crystal & case & functional & remark & result \\
\hline
aqueous conversion of [VO2(C4H4O6)(H2O)]⁻ (distorted trigonal bipyramidal, singlet, ligand bound by 1 alcohol O and 1 carboxyl O, protonated at alcohol O and carboxyl O) to [VO(C4H4O6)(OH)2]⁻ (trigonal bipyramidal, singlet, ligand bound by 1 alcohol O and 1 carboxyl O, protonated at alcohol O and carboxyl O) & balanced by liquid water; ligand, in any protonation state: L-tartrate & ωB97M-V/SMD//B3LYP-D4 with no outer waters & not checked against measurements & standard ΔG at 25 °C 6.2 kJ/mol \\
dried amorphous SiO2, with strained, exposed Si and 1.4 free OH per nm² & reaction [C2H6N]* + MoO2Cl2 → Cl* + [C2H6N]MoO2Cl at a full inhibitor layer of (dimethylamino)trimethylsilane (bound by SiMe3(NMe2) → SiC3H9* + C2H6N*; 0.7 per nm²), 1.45 nm² cell & r2SCAN+rVV10 & not checked against measurements; one patch of a glass that a learned potential made; the slab has a lower form & transition-state energy referenced to the reactants at infinite separation 1.08 eV; activation barrier relative to the adsorbed state 1.95 eV; E(adsorbed products) − E(separated reactants) -0.67 eV; ΔE$_{rxn}$ (separated reactants → separated products) 0.05 eV \\
single Au atom on freestanding 1T-TiS$_{2}$ monolayer with two S vacancies at nearest sites on opposite faces & where it lands & r2SCAN+rVV10 & this method missed its lab check & absolute out-of-plane displacement from the sheet mid-plane 1.52 Å \\
carbon-doped oxide (SiCOH) with one CH3 per Si (amorphous Si$_{22}$C$_{22}$O$_{33}$H$_{66}$ model) & one N2 molecule, at one cell's bottleneck, centred 1.95 Å from the nearest atom of the undisturbed glass, closest contact N to H 2.54 Å, at the transition state & r2SCAN+rVV10 & the glass is a bond-switching model; the top is approximate, as no saddle converged & maximum guest harmonic frequency in the frozen-host approximation 2500 1/cm; 2nd highest harmonic frequency from the guest-only partial Hessian 150 1/cm; guest harm. vib. freq. (3rd highest, glass fixed) 130 1/cm; 4th highest harmonic vibrational wavenumber of the guest in the rigid glass 90 1/cm; 5th highest harmonic vibrational wavenumber of the guest in the rigid glass 60 1/cm \\
gaseous POI2⁻ & singlet, anion of: diiodooxophosphorus & ωB97X-D3(BJ) & - & P–O distance 1.478 Å; distance between the central P atom and a coordinating I atom 2.624 Å; angle subtended at P by two I atoms 96 deg; ∠I–P–O 106 deg \\
SF + F⁻ channel of DEA to gaseous SF$_{2}$ & - & r2SCAN-D4//ωB97X-D3(BJ) & not checked against measurements & 0 K thermochemical limit for the reaction 0.52 eV \\
the reaction HCl* → Cl* + H* on Rh(111) precovered with 7.9 CO per nm² & 1.01 nm² cell & harmonic transition-state theory on RPBE//rev-vdW-DF2 & any barrier to entering the layer is left out & log₁₀ of the reaction probability per gas-surface collision at 300 °C, without blocking by the layer -8.6 \\
amorphous WO$_{3}$, OH coverage 4.1 nm⁻² (native WOx model) & reaction O-H* + Ru(PhEt)(Et-chd) → O-Ru(Et-chd)(PhEt·H)* (Ru(PhEt)(Et-chd) = (1-ethyl-1,4-cyclohexadiene)(ethylbenzene)ruthenium), 1.46 nm² cell & optB88-vdW//r2SCAN+rVV10 & r2SCAN+rVV10 missed its lab check on barriers; a lower path may exist; an electron probably moves on adsorption; crowded by its periodic images; may be too low, as electrons probably enter the slab's coarsely sampled conduction band; one patch of a glass that a learned potential made; the adsorbed molecule is an ion & activation barrier relative to the adsorbed state 0.83 eV \\